Calculated properties

RPBE//rev-vdW-DF2 gives the reaction Rh(acac)3* → Rh(acac)2* + acac* on Rh(211) precovered with 5.6 NH per nm² (1.78 nm² cell, acac: acetylacetonate) (remark: any barrier to entering the layer is left out; DFT didn't follow the whole path) a transition-state energy relative to the gas-phase reactant of 2.98 eV.
RPBE//rev-vdW-DF2 predicts that the reaction Ru(cymene)(tmm)* → Ru(CH2C(CH)CH2)(cymene)* + H* on Ru(0001) precovered with 5.0 O per nm² (1.59 nm² cell, cymene: p-cymene, tmm: trimethylenemethane) (remark: the barrier may be too low, as DFT didn't follow the whole path; any barrier to entering the layer is left out) has a transition-state energy relative to the gas-phase reactant of 1.98 eV.